First-principles data

compound, theory, remark, standard deviation over sites beside voids of the effective correlation energy U [eV]
interstitial O2 molecule in a-InZnO with In:Zn = 2:1, HISS, "a learned potential made the glass; not checked against measurements, and a related check on crystals missed", 0.54
interstitial O2 molecule in a-InZnO with In:Zn = 1:3, HSE, "a learned potential made the glass; not checked against measurements, and a related check on crystals missed", 0.39
interstitial O2 molecule in a-InZnO with In:Zn = 1:1, HSE, "a learned potential made the glass; not checked against measurements, and a related check on crystals missed; the sites that gave a value needn't be typical", 0.40
interstitial O2 molecule in amorphous In-Ga-Zn oxide (In:Ga:Zn = 2:3:1), HSE06 (relaxed in HSE06), "a learned potential made the glass; not checked against measurements, and a related check on crystals missed", 0.36
interstitial O2 molecule in a-InZnO with In:Zn = 1:5, r²SCAN, "a learned potential made the glass; not checked against measurements, and a related check on crystals missed; the sites that gave a value needn't be typical", 0.65
interstitial O2 molecule in amorphous In-Ga-Zn oxide (In:Ga:Zn = 2:1:3), r²SCAN, "a learned potential made the glass; not checked against measurements, and a related check on crystals missed", 0.33
interstitial O2 molecule in amorphous In-Ga-Zn oxide (In:Ga:Zn = 2:1:1), HISS, "a learned potential made the glass; not checked against measurements, and a related check on crystals missed", 0.47
interstitial O2 molecule in amorphous In-Ga-Zn oxide (In:Ga:Zn = 5:1:3), HSE06 (relaxed in HSE06), "a learned potential made the glass; not checked against measurements, and a related check on crystals missed; the sites that gave a value needn't be typical", 0.22
an interstitial O2 molecule in amorphous In-Ga-Zn oxide (In:Ga:Zn = 1:3:6), DD-PBE0, "a learned potential made the glass; not checked against measurements, and a related check on crystals missed", 0.40
interstitial O2 molecule in amorphous In-Ga-Zn oxide (In:Ga:Zn = 3:2:1), DD-PBE0, "a learned potential made the glass; not checked against measurements, and a related check on crystals missed", 0.45
interstitial O2 molecule in amorphous In-Ga-Zn oxide (In:Ga:Zn = 3:1:2), HISS, "a learned potential made the glass; not checked against measurements, and a related check on crystals missed", 0.73